First-principles data

r2SCAN + T-matrix and Boltzmann transport predicts that Cl incorporated on the C sublattice (Cl(C)) in 3C-carborundum (space group F-43m) (charge state +1, free-carrier scattering neglected, defect concentration 1 × 10²⁰ cm⁻³) (remark: this method missed its lab check on dopants that give free carriers) has an avg. phonon-defect scattering rate (ΔM only, f = 2 THz) of 0.048 ns⁻¹, an avg. phonon-defect scattering rate (ΔM only, f = 3 THz) of 0.27 ns⁻¹, an avg. phonon-defect scattering rate (ΔM only, f = 4 THz) of 1.0 ns⁻¹, an avg. phonon-defect scattering rate (ΔM only, f = 6 THz) of 8.7 ns⁻¹, an avg. phonon-defect scattering rate (ΔM only, f = 8 THz) of 44 ns⁻¹ and an avg. phonon-defect scattering rate (ΔM only, f = 12 THz) of 22 ns⁻¹.
PBEsol (partly with r2SCAN force constants) + T-matrix and Boltzmann transport gives substitutional Zn (Zn(C)) in cubic diamond (carbon) (charge state -2, free-carrier scattering neglected, defect concentration 1 × 10²⁰ cm⁻³) (remark: the same calculation in r2SCAN missed its lab check on dopants that give free carriers; from a small supercell, whose images affect the defect strongly) an avg. phonon-defect scattering rate (ΔM only, f = 4 THz) of 1.2 ns⁻¹, an avg. phonon-defect scattering rate (ΔM only, f = 6 THz) of 10 ns⁻¹, an avg. phonon-defect scattering rate (ΔM only, f = 8 THz) of 83 ns⁻¹, an avg. phonon-defect scattering rate (ΔM only, f = 12 THz) of 250 ns⁻¹, an avg. phonon-defect scattering rate (ΔM only, f = 16 THz) of 75 ns⁻¹ and an avg. phonon-defect scattering rate (ΔM only, f = 24 THz) of 78 ns⁻¹.